DFT results

Experimentally, MoSe2 (phase not stated) has a hole mass of 0.67 m_e (monolayer, spin-resolved, lighter of two spin-split valence bands). We ran GFN1-xTB (tight binding) on molybdenum diselenide [P-6m2, #187] (external pressure of 4 GPa) (remark: doubtful: it relaxed to a cell whose proportions differ from the given one's by over 8%) and found that its hole mass (harmonic mean over directions) is 0.797 m_e.
We ran GGA-PBEsol on Au3NbSe3Te [R3m, #160] and found that its hole mass (harmonic mean over directions) is 0.359 m_e, its shear modulus (Hill average) is 18.66 GPa, its Young's modulus (Hill average) is 47.58 GPa, its elastic constant C11 is 62.29 GPa and its elastic constant C12 is 22.42 GPa.
We ran r²SCAN on chalcopyrite AgGaS2 [I-42d] (-0.8% biaxial strain in the (100) plane) and found that its hole mass (harmonic mean over directions) is 0.537 m_e, its energy relative to the unstrained cell is 0.628 meV/atom and its mean in-plane stress, positive in tension is -0.551 GPa.
We ran WC on Cs2TlCl5 [I4mm, #107] and found that its hole mass (harmonic mean over directions) is 2.493 m_e.
We ran GGA-PBEsol on Cu4Zn2SiGeS8 [C2] (+3% uniaxial strain along [010], other dimensions held) and found that its hole mass (harmonic mean over directions) is 0.567 m_e, its energy relative to the unstrained cell is 5.456 meV/atom and its uniaxial stress, positive in tension is 3.388 GPa.
In the lab, PbS (Fm-3m) shows a hole mass of 0.1 m_e (approximate). We ran WC on lead(II) sulfide [R3m, #160] and found that its hole mass (harmonic mean over directions) is 0.603 m_e.
We ran r²SCAN on Cu2ScAlSe4 [Aem2] (remark: doubtful) and found that its hole mass (harmonic mean over directions) is 0.730 m_e.
When Pb2Sn2SSe3 [P4mm, #99] is calculated with r²SCAN (remark: doubtful: the gap is so narrow that the bands may be inverted), the hole mass (harmonic mean over directions) is 0.349 m_e.
We ran MS-PBEl on K2ZnSnSe4 [I-42m, #121] and found that its hole mass (harmonic mean over directions) is 0.922 m_e.
When SrTiP2O8 [P-3m1, #164] is calculated with HSE (remark: doubtful), the hole mass (harmonic mean over directions) is 1.855 m_e.
When La2HfN2S2 [I4/mmm, #139] is calculated with r²SCAN, the hole mass (harmonic mean over directions) is 0.369 m_e.
We ran GGA-PBEsol on potassium niobate [P4mm, #99] ((110)-plane biaxial strain: -1%) (remark: doubtful) and found that its hole mass (harmonic mean over directions) is 1.450 m_e.
We ran r²SCAN on MgPb4SSe4 [I4/m] and found that its hole mass (harmonic mean over directions) is 0.225 m_e.
We ran r²SCAN on β-Zn2P2O7 [C2/m] and found that its hole mass (harmonic mean over directions) is 1.345 m_e and its median energy of the optical transitions is 12.51 eV.
When C2H7N3O2 [P-1, #2] (external pressure of 3 GPa) is calculated with rev-vdW-DF2 (remark: doubtful), the hole mass (harmonic mean over directions) is 2.877 m_e.
When LiZn2ScO4 [Aem2, #39] is calculated with AM05 (remark: doubtful), the hole mass (harmonic mean over directions) is 2.671 m_e.
When GaS [R-3m] (at 2 GPa) is calculated with mBEEF, the hole mass (harmonic mean over directions) is 0.443 m_e.
We ran TASK on SrPbBi4O8 [Cm, #8] (lattice parameters set to BaSrBi4O8 values) and found that its hole mass (harmonic mean over directions) is 3.101 m_e.
When strontium zinc oxide [R-3m, #166] ((10-10)-plane biaxial strain: -2%) is calculated with r²SCAN, the hole mass (harmonic mean over directions) is 1.353 m_e, the energy relative to the unstrained cell is 6.690 meV/atom and the mean in-plane stress, positive in tension is -2.824 GPa.
When zirconium disulfide [P63mc, #186] is calculated with DFT-LDA, the hole mass (harmonic mean over directions) is 0.640 m_e, the shear modulus (Hill average) is 24.08 GPa, the Young's modulus (Hill average) is 61.25 GPa, the elastic constant C11 is 148.3 GPa and the elastic constant C12 is 33.22 GPa.
When RaAgSF [P4/nmm, #129] is calculated with TASK, the hole mass (harmonic mean over directions) is 1.026 m_e.
We ran r2SCAN+D3(BJ) on C16H10ZnN4O2 [P-1] (+1.2% uniaxial strain along [100]) (remark: doubtful: the cell isn't fully relaxed) and found that its hole mass (harmonic mean over directions) is 2.549 m_e, its energy relative to the unstrained cell is 0.102 meV/atom and its uniaxial stress, positive in tension is 0.072 GPa.
We ran GGA-PBEsol on Sr2Zr3O8 [C2/m, #12] (external pressure of 4 GPa) and found that its hole mass (harmonic mean over directions) is 2.075 m_e.
We ran rVV10 on C16H4Cl4N4 [P-1, #2] ((010)-plane biaxial strain: +0.5%) (remark: doubtful) and found that its hole mass (harmonic mean over directions) is 1.249 m_e.